DFT-LDA run on ordered Cd0.125Zn0.875O (Pmm2), neutral O monovacancy (V_O) (site 2 of 5), 32-atom cell, μi = μi(pure element) (remark: doubtful: it includes the strain energy of another functional's geometry) finished: defect formation energy = 4.38 eV
r²SCAN run on MgCo2BiO6 (R3), neutral Bi monovacancy (V_Bi), 40-atom cell, μi = μi(pure element) finished: defect formation energy = 4.47 eV